| compound | system | theory | remark | result |
|---|---|---|---|---|
| germanium (100) (clean p(2×2) asymmetric-dimer starting surface, HBr uptake 0.8 nm⁻²) | recoil ejection of Br from the surface, outermost Br coordinated to 1 Ge of the surface, kicked straight out along the normal, lateral cell area 1.28 nm², 0 K | RPBE on r2SCAN geometries | the same calculation in r2SCAN missed its lab check on differences between elements' cohesive energies | neutral Br removal energy at frozen geometry 2.99 eV |
| (-111) surface of monoclinic HfO2, originally clean, then dosed with 10.7 HBr per nm² | recoil ejection of H3O from the surface, H3O kicked as a whole along the outward surface normal, no covalent bonds to the surface, O 1.57 Å below the highest atom, 1.31 nm² cell, 0 K | r²SCAN | not checked against measurements; it's an ion on the surface but leaves neutral, so this includes moving an electron | unrelaxed binding energy of H3O (cost of removal as a neutral unit, all atoms fixed) 5.48 eV |
| surface obtained by adding 7.6 F atoms per nm² to bare Mo(100) | recoil ejection of MoF from the surface, outward-normal kick to the whole MoF group incl. shared ligands, 9 Mo-Mo, 1 Mo-F and 1 F-Mo bonds to the surface, Mo 1.52 Å below the highest atom, 0.79 nm² cell, 0 K | PBEsol on r2SCAN geometries | the same calculation in r2SCAN missed its lab check on differences between elements' cohesive energies | unrelaxed binding energy of MoF (cost of removal as a neutral unit, all atoms fixed) 9.18 eV |
| Si(110) with one H on every top Si atom and 9.6 per nm² of further H added | recoil ejection of SiH3 from the surface, center-of-mass impulse on SiH3 along the outward normal, with its Si atom 2.44 Å below the highest atom and 1 Si-Si bond to the substrate, cell area 1.25 nm², T = 0 K | HSE06 on r2SCAN geometries | the same calculation in r2SCAN missed its lab check on differences between elements' cohesive energies | unrelaxed binding energy of SiH3 (cost of removal as a neutral unit, all atoms fixed) 3.19 eV |
| initially bare Al(111), then modified (added F: 3.6 per nm²) | recoil ejection of F from the surface, kick along the outward normal to the F atom, which has 1 F-Al bond to the surface and is outermost, 0.83 nm² cell at 0 K | r2SCAN+rVV10 on r2SCAN geometries | the same calculation in r2SCAN missed its lab check on differences between elements' cohesive energies | neutral F removal energy at frozen geometry 6.57 eV |
| initially bare Cu(110), then modified (added N: 2.8 per nm²) | recoil ejection of N from the surface, kick along the outward normal to the N atom, which has 4 N-Cu bonds to the surface and lies 0.02 Å below the highest atom, 0.72 nm² cell at 0 K | RPBE on r2SCAN geometries | the same calculation in r2SCAN missed its lab check on differences between elements' cohesive energies | neutral N removal energy at frozen geometry 4.20 eV |
| Si0.5Ge0.5(100)-(2×1), with one H on each dimer atom, then modified (added O: 1.6 per nm²) | recoil ejection of SiHO from the surface, kick along the outward normal to the group SiHO as a whole with ligands that it shared with its neighbours, which has 2 Si-Ge and 1 O-Si bonds to the surface and whose Si lies 1.36 Å below the highest atom, 1.22 nm² cell at 0 K | RPBE on r2SCAN geometries | not checked against measurements | unrelaxed binding energy of SiHO (cost of removal as a neutral unit, all atoms fixed) 6.24 eV |